Computed values

Crystal	Symmetry	Case	Functional	Remark	Result
Ru(0001), with a quarter layer of O in hcp hollows (2×2)	-	band of the antisymmetric C-H stretch of CH3 bonded to N (mixed with the C-H stretch of CH3 bonded to N; the 3rd highest in wavenumber of 3 such; 2 modes per cell) at the reacting site after the step Hf(NMe2)4 → Hf(NMe2)3* + NMe2*, 1.0 nm² cell	DFT (PBEsol)	such values missed their lab check in r2SCAN+rVV10; the product may have lower forms	harmonic freq. (intensity-weighted avg.) 2882 cm^-1
zincblende Si0.5Ge0.5	-	nearest-neighbor B_{Ge}–P_{Si} pair, an ordered alloy, charge 0, C3v symmetry, local vibrational mode: the 2nd highest of 5	HSE06 at r²SCAN's lattice	-	vibrational wavenumber in the harmonic approximation using a cell with 64 sites and a single k point 550 cm^-1
α-cristobalite SiO2(101) with 4.9 single silanols per nm²	-	band of the Si-O stretch of OH bonded to Si (mixed with the motion of the slab's own bonds; 3 modes per cell) at the reacting site before the step Hf-O-H* + ZnEt2 → Hf-O-ZnEt* + C2H6 (earlier: HfCl4 binds at O-H and loses Cl as HCl, then H2O replaces the grafted group's Cl with OH, releasing HCl (three times)), 1.6 nm² cell	r²SCAN+rVV10	such values missed their lab check in r2SCAN+rVV10	harmonic freq. (intensity-weighted avg.) 952 cm^-1; harmonic frequency with H replaced by D 947 cm^-1
zincblende GaAs	-	nearest-neighbor N_{As}–S_{As} pair, charge +1, Cs symmetry, local vibrational mode: the 3rd highest of 3	RPBE at r²SCAN's lattice	the cell may be too small	vibrational wavenumber in the harmonic approximation using a cell with 64 sites and a single k point 425 cm^-1
hydroxylated monoclinic HfO2(-111), with 2.3 terminal OH and 2.3 bridging OH per nm²	-	band of the skeletal bend at Hf bonded to five O (mixed with the Hf-O stretch of O bonded to C and two Hf; 2 modes per cell) at the reacting site after the step O-H* + Hf(OMe)4 → O-Hf(OMe)3* + MeOH, 1.3 nm² cell	rev-vdW-DF2	such values missed their lab check in r2SCAN+rVV10; the product may have lower forms; less sure, as it couples to atoms that were held	harmonic freq. (intensity-weighted avg.) 325 cm^-1
bare ZnO(10-10) in the wurtzite structure	-	band of the antisymmetric Zn-O stretch of O bonded to Mo and three Zn (mixed with the antisymmetric Mo-O stretch of O bonded to Mo and three Zn; the higher in wavenumber of 2 such; one mode per cell) at the reacting site after the step MoO2Cl2 → MoO2Cl* + Cl*, supercell cross-section 1.3 nm²	r²SCAN+rVV10	such values missed their lab check in r2SCAN+rVV10; the product may have lower forms; less sure, as it couples to atoms that were held	ω_harm 486 cm^-1
TiN(111) with the next N layer sites fully taken by O and one third of the O capped with H	-	band of the bend of OH bonded to three Ti (the lower in wavenumber of 2 such; 5 modes per cell), supercell cross-section 0.9 nm²	rev-vdW-DF2	such values missed their lab check in r2SCAN+rVV10; an idealized termination	harmonic freq. (intensity-weighted avg.) 613 cm^-1
amorphous Al2O3 slab bearing 7.2 OH per square nanometer of surface	-	band of the Al-O stretch of OH bonded to Al (mixed with the motion of the slab's own bonds; bend of OH bonded to Al; the lower in wavenumber of 2 such; one mode per cell) at the reacting site before the step O-H* + HfCl4 → O-HfCl3* + HCl, supercell cross-section 1.1 nm²	r²SCAN+rVV10	such values missed their lab check in r2SCAN+rVV10; one small patch, and a learned potential made the glass; other bonds also changed, which the equation doesn't show; less sure, as it couples to atoms that were held	ω_harm 784 cm^-1
otherwise H-covered Si(110)	-	band of the Si-O stretch of OH bonded to Si (mixed with the bend of OH bonded to Si; motion of the slab's own bonds; one mode per cell) at the reacting site after the step H2O(g) → OH* + H* (at two bonded surface atoms (bare Si and bare Si)), 1.3 nm² cell	DFT (PBEsol)	the product may have lower forms	ω_harm 789 cm^-1
AlN(10-10) slab with a single H adsorbed on every top-layer N and a single OH on every top-layer Al	-	band of the C-H stretch of CH3 bonded to N (the 3rd highest in wavenumber of 3 such; one mode per cell) at the reacting site after the step O-H* + Hf(NMe2)4 → O-Hf(NMe2)3* + HNMe2, supercell cross-section 0.9 nm²	r²SCAN+rVV10	noisy force constants; the product may have lower forms	ω_harm 2896 cm^-1; fundamental frequency in the Morse oscillator model 2766 cm^-1; harmonic frequency with H replaced by D 2086 cm^-1
molybdenite (MoS2)	P63/mmc, hexagonal	nearest-neighbor O_{S}–P_{S} pair, 2H polytype, at the measured lattice, charge -1, C3v symmetry, local vibrational mode: the 2nd highest of 3, 2-fold degenerate	hybrid DFT (HSE06)	may lie within the host's longitudinal optical band	harmonic vibrational wavenumber 495 cm^-1
wurtzite GaN	-	nearest-neighbor Ca_{Ga}–F_{i} pair, charge -1, C1 symmetry, local vibrational mode: the 5th highest of 9, mostly of atoms other than the defect's F, in a phonon gap	DFT (r2SCAN)	its lab check passed, but had no case like this	harmonic vibrational wavenumber 490 cm^-1; ν̃_harm (¹⁴N → ¹⁵N at an N 2.36 Å from the defect F) 481 cm^-1
4H-SiC	P63mc	Mg on Si's site next to vanadium (V, which isn't a vacancy) on Si's site, 4H polytype, charge +1, Cs symmetry, local vibrational mode: the 2nd highest of 4, mostly of atoms other than the defect's Mg, in a phonon gap	RPBE at r²SCAN's lattice	its lab check passed, but had no case like this	harmonic vibrational wavenumber 655 cm^-1
(2×1)-reconstructed Ge(100) surface with each dimer atom capped by a single H	-	gain peak (mostly the umbrella of CH3 bonded to C) in the infrared difference spectrum (after less before, reacting groups only, field normal to the surface, 20 cm-1 line width) of the step Ge-H* + Hf(NEtMe)4 → Ge-NEtMe* + HfH(NEtMe)3, supercell cross-section 1.3 nm²	r²SCAN+rVV10	the product may have lower forms	ω_harm 1384 cm^-1
CuAu-I ordered In0.5Ga0.5As	P-4m2, tetragonal	nearest-neighbor Si_{Ga}–V_{As} pair, In and Ga in alternate (001) planes (the real alloy is mostly random), charge 0, Cs symmetry, local vibrational mode: the 3rd highest of 3	HSE06 at r²SCAN's lattice	may lie within the host's longitudinal optical band	vibrational wavenumber in the harmonic approximation using a cell with 64 sites and a single k point 286 cm^-1
bare W(110)	-	gain peak (mostly the bend of NH bonded to C and two W; the higher in wavenumber of 2 such) in the infrared difference spectrum (after less before, reacting groups only, field normal to the surface, 20 cm-1 line width) of the step aniline → NHPh* + H* (aniline dissociates at a bond to H), 1.1 nm² cell	r²SCAN+rVV10	such values missed their lab check in r2SCAN+rVV10; the product may have lower forms	ω_harm 1222 cm^-1